Computed values

Crystal  System  Functional  Remark  Result
silicon (Si)  oxygen at an interstitial site neighboring hydrogen at an interstitial site, charge +1, Cs symmetry  PBEsol at r2SCAN's lattice  -  average H–Si bond length (2 bonds of the defect H, 64-site supercell, single k-point) 1.628 Å; average O–Si bond length (2 bonds of the defect O, 64-site supercell, single k-point) 1.654 Å
HfCl<sub>4</sub> on unpassivated, bare W(110)  coverage 0.88 per nm², intact  vdW-DF2  -  shortest bond from adsorbate Hf to surface W 2.83 Å
gaseous RuCl3  name: ruthenium trichloride  PBE0-D3(BJ)//ωB97X-D3(BJ)  not checked against measurements  vertical ionization potential 9.58 eV; AIE 9.48 eV; vertical electron affinity EA_v 2.91 eV; AEA 3.59 eV; anion vertical electron detachment energy (VEDE) 4.05 eV
InGaZnO<sub>4</sub> in the amorphous state  O atom (of a hydroxyl; neighbours Ga at 1.87 Å (which has 4 O), Zn at 2.09 Å (4 O), Zn at 2.09 Å (4 O); H at 1.000 Å; 1.0 Å from the defect) at interstitial H (charge +1; as a hydroxyl; nearest metals Ga at 2.5 Å, Zn at 2.5 Å, Zn at 2.5 Å, Zn at 2.6 Å and Ga at 3.0 Å), 1 eV broadening, energy scale calibrated to ZnO's measured peak  r2SCAN with a full core hole  not checked against measurements; a learned potential made the glass  absorption cross-section at the only O K-edge peak 1.78 Mb
aqueous cleavage of the Si-N bond of Si(OH)-NH at a corner of the cage Si4(NH)6, whose other corners bear H (a cluster model of silicon nitride) by acid hydrolysis with H3O⁺  3 further explicit waters, etchant at 1 mol/L, associative path  PBE0-D3(BJ)/SMD//B3LYP-D4  this method missed its lab check; the change with temperature is unreliable; ωB97M-V's Si-N barriers are far below those from measured etch rates  log₁₀(k<sub>TST</sub>/s⁻¹) per bond (80 °C, [etchant] = 1 M) 9.2; log₁₀(k<sub>TST</sub>/s⁻¹) per bond (160 °C, [etchant] = 1 M) 9.7
AlH(CH<sub>3</sub>)F* -> AlH(CH<sub>3</sub>)* + F* on γ-TiAl(110) with Al termination  -  harmonic transition-state theory on rev-vdW-DF2  this method missed its lab check on barriers  log10 of the forward rate constant in s⁻¹ at 200 °C 7.3; log10 of the forward rate constant in s⁻¹ at 300 °C 8.3; log10 of the forward rate constant in s⁻¹ at 400 °C 9.0; log10 of the reverse reaction rate per site in s⁻¹ at unit coverages and 300 °C 11.5; base-10 logarithm of the reactive sticking coefficient at 300 °C 0.0
orthorhombic Pca2₁ Hf<sub>0.5</sub>Zr<sub>0.5</sub>O<sub>2</sub>  (111) film at +2% biaxial strain, one quasi-random Hf16Zr16O64 cell, uniform polarization reversal with oxygen crossing the cation planes, through Pbcm  r2SCAN+rVV10  this method missed its lab check; real films switch at far lower fields  homogeneous-switching coercive field from the path's steepest slope, forward 16.0 MV/cm; ideal coercive field from the steepest point of the switching energy profile, backward 16.2 MV/cm
56.4° [111] asymmetric tilt grain boundary (-5 9 -4)/(-18 7 11) in fcc Rh  -  DFT-r2SCAN  may depend on the cell's size  V<sub>xs</sub>/A 0.26 Å; shortest Rh–Rh interatomic distance 2.40 Å
non-crystalline Al<sub>2</sub>O<sub>3</sub> with 7.2 surface OH groups per square nanometer  reaction O-H* + Ru(EtCp)2 → O-Ru(EtCp)* + EtCpH (Ru(EtCp)2 = bis(ethylcyclopentadienyl)ruthenium), 1.11 nm² cell, gas at 10 Pa  transition-state theory on rev-vdW-DF2//r2SCAN+rVV10  this method missed its lab check on sticking probabilities; includes a surface proton's move; one patch of a glass that a learned potential made; the slab has a lower form  Arrhenius activation energy for reaction from the adsorbed state (250 °C) 1.88 eV; log10 of the first-order rate constant for reaction of the adsorbed species, in s⁻¹, at 250 °C -6.7
m-ZrO<sub>2</sub>(001) on a-SiO<sub>2</sub>  O atom (bonded to 1 Si at 1.60 Å and 1 Zr at 2.01 Å with an angle of 147°; 1.3 Å into the amorphous SiO2 from the interface) in a stack  r2SCAN ΔSCF on HSE06 geometries  atoms' shifts narrowly missed their lab check; one small model of the interface; includes this model's interface dipole  E<sub>B</sub>(O 1s) − mean E<sub>B</sub>(O 1s, monoclinic ZrO<sub>2</sub> interior) 0.15 eV
polar Pca2₁ phase of ZrO<sub>2</sub> with 3.12 cat.% Gd and 3.12 cat.% Ta  stress-free, one quasi-random Zr30GdTaO64 cell, uniform polarization reversal with oxygen crossing the cation planes, through Pbcm  r2SCAN+rVV10  not checked against measurements  barrier height for polarization switching 128.7 meV per formula unit; energy of the switched state relative to the initial state, with the dopant sites unchanged 0.1 meV per formula unit; half the switched polarization along c 66.5 μC/cm2
amorphous multicomponent oxide with In, Ga and Zn cations in a mole ratio of 5:1:3  12 O atoms (those within 4 Å of the defect) at an O vacancy (charge +2; the missing O was bonded to 3 In and 1 Zn; nearest metals In at 2.3 Å, In at 2.7 Å, Zn at 2.7 Å, In at 2.8 Å and In at 3.4 Å)  DFT-r2SCAN  not checked against measurements; a learned potential made the glass; includes a lasting rearrangement of the glass; without the cell's charged background, about 0.2 eV higher per unit of positive charge  mean initial-state O 1s core-level shift (CLS) in binding energy vs. the same atoms without the defect -0.03 eV